thermal ALD of Rh on Rh(111) from Rh(hfac)(CO)2, then O3, then H2, doses: 10 Pa for 2 s then 100 Pa for 10 s then 100 Pa for 10 s, with 5 s purges, hfac: hexafluoroacetylacetonate; a mean-field microkinetic model on rev-vdW-DF2 (worse than guessing on published processes) (remark: this model missed its lab check; the model has no sink for the precursor's carbon, so any that stays limits growth; self-limited growth); net Rh loading per cycle at T = 100 °C: 0.42 atoms/nm²; net Rh loading per cycle at T = 200 °C: 3.2 atoms/nm²; net Rh loading per cycle at T = 300 °C: 3.6 atoms/nm²; net Rh loading per cycle at T = 400 °C: 4.0 atoms/nm²